DFT results

r²SCAN predicts that an unsupported 3.07-nm-thick nanosheet with (100) faces, made of CoSi [P213, cubic] (56 atomic planes, top and bottom both Co/Si-terminated, each 1.32 Å from the next Co/Si layer inward as cut, 300 K, transport along the in-plane <100> axis of lower conductance, from projections on atom-centered spheres) (remark: magnetic here, unlike the bulk, perhaps spuriously; functionals differ widely on its moments) has a relative contribution of atomic layer 55 from the top (cobalt) to the ballistic conductance of 9.8 % and a relative contribution of atomic layer 56 from the top (silicon) to the ballistic conductance of 1.5 %.

DD-RSH-CAM gives a gold interstitial in Ga3AlP4 [P-43m, cubic] (atomically ordered alloy) a minimum Au–P interatomic distance in charge state +1 of 2.39 Å and a minimum Au–P interatomic distance in charge state -1 of 2.29 Å.